compound & symmetry & system & functional & result \\
\hline
trigonal Cd$_{5}$SnS$_{5}$Te & P3m1, No. 156 & - & HSE06 & lowest optical phonon at the zone centre (negative if imaginary) 11.67 cm⁻¹ \\
Heusler NbCo2Al & Fm-3m & -0.8% biaxial strain in the (001) plane & MACE-MPA-0 (machine-learned potential) & lowest optical phonon at the zone centre (negative if imaginary) 148.0 cm⁻¹ \\
tetragonal Nb$_{2}$Tl & I4/mmm, No. 139 & - & MACE-MPA-0 (machine-learned potential) & lowest optical phonon at the zone centre (negative if imaginary) 103.9 cm⁻¹ \\
orthorhombic CsHO & Cmc2$_{1}$, No. 36 & - & PBEsol & lowest optical phonon at the zone centre (negative if imaginary) 58.94 cm⁻¹; mean electronic relative permittivity 3.121; long-wavelength refractive index (mean over directions) 1.766 \\